{"compound": "RuGe", "space_group": "Pm-3m, #221", "system": "-1.2% uniaxial strain parallel to [001]", "method": "PET-OMat-S (machine-learned potential)", "remark": "without LO-TO splitting", "ω_max(Γ) [cm⁻¹]": 162}
{"compound": "Li6NbAsO8", "space_group": "P2, #3", "method": "SevenNet-l3i5 (machine-learned potential)", "remark": "without LO-TO splitting", "ω_max(Γ) [cm⁻¹]": 761}
{"compound": "Sb2S3", "space_group": "R-3m, #166", "method": "vdW-DF-cx", "remark": "without LO-TO splitting", "ω_max(Γ) [cm⁻¹]": 289}
{"compound": "hcp Ag", "method": "EAM (force field)", "remark": "without LO-TO splitting", "ω_max(Γ) [cm⁻¹]": 166}